We ran r2SCAN+rVV10 on the etch step (*Si)(*SiH)2Si• + CH3F(g) → (*Si)(*SiH)2SiF + CH3(g) (the dangling bond taking F from CH3F) on (110)-oriented silicon in which every top surface atom carries one H atom (1.25 nm² surface cell) (remark: its k-points omit Γ, so the gap may be too wide) and found that its E_HOMO − E_vac of the slab before reaction is -5.07 eV, its lowest unoccupied level of the slab relative to the vacuum level before reaction is -3.87 eV and its highest occupied eigenvalue of the reacted slab, referenced to the vacuum level, with no gas-phase products present is -5.45 eV.

We ran r2SCAN+rVV10 on the reaction Al-O-H* + Sn(NMe2)4 → Al-O-Sn(NMe2)3* + HNMe2 (next cycle's ligand exchange; following O-H* + AlMe3 → O-AlMe2* + CH4 and then O-AlMe2* + H2O → O-AlMe(OH)* + CH4 and then O-AlMe(OH)* + H2O → O-Al(OH)2* + CH4; the grafted Al is bonded to one O and one OH of the surface) on α-cristobalite SiO2(101) surface with 4.9 single silanol groups/nm² (1.63 nm² supercell) (remark: the starting surface has a lower form) and found that its E_HOMO (slab, vs. vacuum, after reaction, any gas product removed) is -5.47 eV, its slab ε_LUMO referenced to the vacuum level (after the step, any evolved gas removed) is -2.06 eV and its outward dipole of the supercell after the reaction and removal of any gaseous by-product, minus that of the pre-reaction surface is 0.81 e Å.